{"compound": "TaW2Mo2C5", "space_group": "P3m1", "method": "MACE-MPA-0 (machine-learned potential)", "atomic volume [Å³/atom]": 10.5}
{"compound": "D022 Al3V", "method": "r²SCAN", "atomic volume [Å³/atom]": 14.4}
{"compound": "SnSi5", "space_group": "P3m1", "system": "+3% biaxial strain in the (0001) plane", "method": "MACE-MPA-0 (machine-learned potential)", "atomic volume [Å³/atom]": 23.8}
{"compound": "IrCa3C4", "space_group": "C2/m", "method": "MACE-MPA-0 (machine-learned potential)", "atomic volume [Å³/atom]": 16.6}